Calculated properties

r2SCAN predicts that an In atom (bonded to 6 O; 3.65 Å from the defect) at an O vacancy with one H 2.3 Å away (charge -1; as H on metal; the missing O was bonded to 2 In and 1 Ga; the metals nearest to the vacant site are Ga at 1.4 Å, In at 1.8 Å, In at 2.2 Å, Ga at 3.3 Å and Zn at 3.5 Å) in a-InGaZnO4 cooled at a rate of 3 × 10¹² K/s (remark: such values missed their lab check, which had only other elements; a learned potential made the glass; metals trap two of the electrons, and in HSE06 such forms are almost never as stable as charge +1) has a ¹¹⁵In quadrupolar coupling constant C_Q of 226 MHz and an asymmetry η_Q of the quadrupole coupling tensor of 0.34. LAK on r2SCAN geometries predicts that an In atom (bonded to 6 O at 2.09 to 2.54 Å) in amorphous In-Ga-Zn oxide (In:Ga:Zn = 3:1:1) (defect-free, quenched sample 8) (remark: such values missed their lab check, which had only other elements; a learned potential made the glass; the sign means little, as η is near 1) has a ¹¹⁵In quadrupolar coupling constant C_Q of 182 MHz. HSE06 on r2SCAN geometries predicts that an In atom (bonded to 6 O; 3.60 Å from the defect) at an O vacancy (charge +2; the missing O was bonded to 4 In; nearest metals In at 2.2 Å, In at 2.5 Å, In at 2.5 Å, In at 2.6 Å and In at 3.1 Å) in amorphous 4:1:1 indium-gallium-zinc oxide (remark: such values missed their lab check, which had only other elements; a learned potential made the glass; the sign means little, as η is near 1) has a ¹¹⁵In quadrupolar coupling constant C_Q of -148 MHz. r2SCAN with semicore states gives an In atom (bonded to 6 O at 2.03 to 2.23 Å) in a-InGaO (In:Ga = 1:1) (quenched sample no. 7, free of defects) (remark: such values missed their lab check, which had only other elements; a learned potential made the glass; the sign means little, as η is near 1) a ¹¹⁵In quadrupolar coupling constant C_Q of 117 MHz. HSE06 on r2SCAN geometries gives an In atom (bonded to 4 O and 1 H; to 5 O without the defect; 1.90 Å from the defect) at interstitial H (charge -1; as H on metal; nearest metals Ga at 1.7 Å, In at 1.9 Å, In at 2.9 Å, In at 3.2 Å and Ga at 3.6 Å) in a-InGaO (In:Ga = 2:1) (remark: such values missed their lab check, which had only other elements; a learned potential made the glass; usually not the lowest form at this charge) a ¹¹⁵In quadrupolar coupling constant C_Q of 279 MHz. LAK on r2SCAN geometries predicts that an In atom (bonded to 5 O at 2.06 to 2.33 Å) in a-InZnO (In:Zn = 1:2) (quenched sample no. 5, free of defects) (remark: such values missed their lab check, which had only other elements; a learned potential made the glass) has a ¹¹⁵In quadrupolar coupling constant C_Q of -275 MHz. HSE06 on r2SCAN geometries predicts that an In atom (with a share of the trapped electrons; neighbours O at 2.09, 2.20, 2.20 and 2.46 Å; nearest metal In at 3.13 Å; 1.71 Å from the defect) at an O vacancy (charge 0; the missing O was bonded to 3 In and 1 Zn; nearest metals In at 1.7 Å, In at 2.2 Å, Zn at 2.3 Å, In at 2.7 Å and Zn at 3.4 Å) in a-InZnO (In:Zn = 2:1) (remark: such values missed their lab check, which had only other elements; a learned potential made the glass; it may ionize in a larger cell) has a ¹¹⁵In quadrupolar coupling constant C_Q of -260 MHz and an asymmetry η_Q of the quadrupole coupling tensor of 0.35. r2SCAN predicts that an In atom (bonded to 5 O; to 6 O without the defect; 2.53 Å from the defect) at an O vacancy (charge +2; the missing O was bonded to 2 In and 2 Ga; nearest metals Ga at 2.2 Å, In at 2.4 Å, In at 2.5 Å, Ga at 3.0 Å and Ga at 3.3 Å) in amorphous 2:3:1 indium-gallium-zinc oxide (remark: such values missed their lab check, which had only other elements; a learned potential made the glass) has a ¹¹⁵In quadrupolar coupling constant C_Q of 315 MHz and an asymmetry η_Q of the quadrupole coupling tensor of 0.26. HSE06 on r2SCAN geometries predicts that an In atom (bonded to 6 O; 3.51 Å from the defect) at an O vacancy holding one H (charge +1; as H on metal; the missing O was bonded to 1 Ga and 3 Zn; nearest metals Ga at 1.8 Å, Zn at 2.1 Å, Zn at 2.4 Å, Zn at 2.5 Å and In at 3.2 Å) in amorphous 3:2:1 indium-gallium-zinc oxide (remark: such values missed their lab check, which had only other elements; a learned potential made the glass) has a ¹¹⁵In quadrupolar coupling constant C_Q of 190 MHz. HSE06 on r2SCAN geometries gives an In atom (with a share of the trapped electrons; neighbours O at 2.17, 2.21, 2.25 and 2.44 Å; nearest metal Ga at 3.18 Å; 4.09 Å from the defect) at interstitial H (charge -1; as a hydroxyl; nearest metals Ga at 2.2 Å, Zn at 2.3 Å, In at 2.4 Å, In at 3.0 Å and In at 3.0 Å) in amorphous In-Ga-Zn oxide (In:Ga:Zn = 2:1:1) (remark: such values missed their lab check, which had only other elements; a learned potential made the glass; it may ionize in a larger cell; metals trap two of the electrons, and in HSE06 such forms are almost never as stable as charge +1) a ¹¹⁵In quadrupolar coupling constant C_Q of -140 MHz and an asymmetry η_Q of the quadrupole coupling tensor of 0.39. r2SCAN with semicore states predicts that an In atom (bonded to 5 O at 2.06 to 2.20 Å) in a-InZnO (In:Zn = 5:1) (quenched sample no. 7, free of defects) (remark: such values missed their lab check, which had only other elements; a learned potential made the glass; the sign means little, as η is near 1) has a ¹¹⁵In quadrupolar coupling constant C_Q of -84 MHz. HSE06 on r2SCAN geometries gives an In atom (bonded to 5 O; 2.92 Å from the defect) at interstitial H (charge -1; as a hydroxyl; nearest metals Zn at 2.5 Å, Ga at 2.7 Å, Zn at 2.7 Å, In at 2.9 Å and In at 2.9 Å) in amorphous 2:1:3 indium-gallium-zinc oxide (remark: such values missed their lab check, which had only other elements; a learned potential made the glass; it may ionize in a larger cell; metals trap two of the electrons, and in HSE06 such forms are almost never as stable as charge +1; includes a lasting rearrangement of the glass) a ¹¹⁵In quadrupolar coupling constant C_Q of 327 MHz. HSE06 on r2SCAN geometries gives an In atom (bonded to 6 O; 2.65 Å from the defect) at interstitial H (charge +1; as a hydroxyl; nearest metals In at 2.5 Å, In at 2.6 Å, In at 2.6 Å, In at 3.0 Å and In at 3.4 Å) in amorphous In2O3 (a-In2O3) (remark: such values missed their lab check, which had only other elements; a learned potential made the glass) a ¹¹⁵In quadrupolar coupling constant C_Q of -125 MHz. LAK on r2SCAN geometries gives an In atom (bonded to 6 O at 2.08 to 2.25 Å) in a-InGaO (In:Ga = 1:2) (quenched sample no. 7, free of defects) (remark: such values missed their lab check, which had only other elements; a learned potential made the glass; the sign means little, as η is near 1) a ¹¹⁵In quadrupolar coupling constant C_Q of -230 MHz. r2SCAN predicts that an In atom (bonded to 6 O; 3.86 Å from the defect) at an O vacancy holding one H (charge -1; as H on metal; the missing O was bonded to 4 Zn; nearest metals Zn at 1.8 Å, Zn at 1.9 Å, Zn at 2.1 Å, Zn at 2.1 Å and Ga at 3.5 Å) in amorphous In-Ga-Zn oxide (In:Ga:Zn = 5:1:6) (remark: such values missed their lab check, which had only other elements; a learned potential made the glass; it may ionize in a larger cell; metals trap two of the electrons, and in HSE06 such forms are almost never as stable as charge +1) has a ¹¹⁵In quadrupolar coupling constant C_Q of 162 MHz and an asymmetry η_Q of the quadrupole coupling tensor of 0.69. r2SCAN gives an In atom (bonded to 7 O; to 6 O without the defect; 2.78 Å from the defect) at interstitial H (charge +1; as a hydroxyl; nearest metals Zn at 2.4 Å, In at 2.7 Å, In at 2.8 Å, Zn at 2.9 Å and Ga at 3.2 Å) in amorphous 1:4:1 indium-gallium-zinc oxide (remark: such values missed their lab check, which had only other elements; a learned potential made the glass) a ¹¹⁵In quadrupolar coupling constant C_Q of -308 MHz and an asymmetry η_Q of the quadrupole coupling tensor of 0.24. LAK on r2SCAN geometries gives an In atom (bonded to 5 O; 3.78 Å from the defect) at interstitial H (charge +1; as a hydroxyl; nearest metals In at 2.5 Å, In at 2.7 Å, In at 2.9 Å, In at 3.2 Å and In at 3.3 Å) in a-InGaO (In:Ga = 3:1) (remark: such values missed their lab check, which had only other elements; a learned potential made the glass) a ¹¹⁵In quadrupolar coupling constant C_Q of 311 MHz. HSE06 on r2SCAN geometries predicts that an In atom (bonded to 5 O; 3.86 Å from the defect) at interstitial H (charge -1; as a hydroxyl; nearest metals In at 2.7 Å, In at 2.8 Å, In at 2.8 Å, In at 3.0 Å and In at 3.0 Å) in amorphous 10:1:1 indium-gallium-zinc oxide (remark: such values missed their lab check, which had only other elements; a learned potential made the glass; metals trap two of the electrons, and in HSE06 such forms are almost never as stable as charge +1; includes a lasting rearrangement of the glass) has a ¹¹⁵In quadrupolar coupling constant C_Q of 242 MHz. r2SCAN predicts that an In atom (bonded to 6 O; 3.55 Å from the defect) at an O vacancy holding one H (charge -1; as H on metal; the missing O was bonded to 2 In, 1 Ga and 1 Zn; nearest metals Ga at 1.8 Å, In at 2.1 Å, In at 2.2 Å, Zn at 2.2 Å and In at 3.5 Å) in amorphous 5:1:3 indium-gallium-zinc oxide (remark: such values missed their lab check, which had only other elements; a learned potential made the glass; it may ionize in a larger cell; metals trap two of the electrons, and in HSE06 such forms are almost never as stable as charge +1) has a ¹¹⁵In quadrupolar coupling constant C_Q of -103 MHz and an asymmetry η_Q of the quadrupole coupling tensor of 0.49.